First-principles data

1. ordered Sn0.5Ge0.5Pb3 [P3m1]: LDA (remark: without LO-TO splitting) highest zone-center phonon 179 cm-1
2. L21 TiCu2Al, +2% biaxial strain in the (110) plane: PBEsol (remark: without LO-TO splitting) highest zone-center phonon 300 cm-1
3. Sc3GaAl2N6 [P3m1], on the lattice of In3GaAl2N6: PBEsol (remark: without LO-TO splitting) highest zone-center phonon 722 cm-1
4. PbSn4SeTe4 [I4mm]: PET-OMat-S (machine-learned potential) (remark: without LO-TO splitting) highest zone-center phonon 138 cm-1
5. ordered Na0.5Li1.5SrTe2 [Cm]: r2SCAN (remark: without LO-TO splitting) highest zone-center phonon 311 cm-1
6. V4Ni [C2/m]: PBEsol (remark: without LO-TO splitting) highest zone-center phonon 298 cm-1
7. LaSn2 [I41/amd]: MACE-MPA-0 (machine-learned potential) (remark: without LO-TO splitting) highest zone-center phonon 170 cm-1
8. Ba2TaSnO6 [P4/mmm], -1.5% uniaxial strain along [110]: r2SCAN (remark: without LO-TO splitting) highest zone-center phonon 625 cm-1
9. Fe3Ga [Immm], +1% uniaxial strain along [010]: HSE06 (remark: without LO-TO splitting) highest zone-center phonon 268 cm-1
10. Gd2Si2O7 [C2/m]: r2SCAN (remark: without LO-TO splitting) highest zone-center phonon 1065 cm-1
11. Rb2YH5 [I4mm]: WC (remark: without LO-TO splitting) highest zone-center phonon 1331 cm-1
12. ordered Mg0.5Zn0.5S0.75Te0.25 [R3m], -0.75% biaxial strain in the (0001) plane: HSE06 (remark: without LO-TO splitting) highest zone-center phonon 398 cm-1